First-principles data

formula	system	theory	remark	quadrupole coupling C_Q of ⁷¹Ga [MHz]	field-gradient asymmetry η
amorphous InGaZnO4	Ga atom (bonded to 4 O; 2.65 Å from the defect) at interstitial H (charge +1; as a hydroxyl; nearest metals Zn at 2.3 Å, Ga at 2.5 Å, Zn at 2.6 Å, Ga at 2.7 Å and Zn at 3.4 Å)	DFT-r2SCAN	such values missed their lab check; a learned potential made the glass	20.1	0.11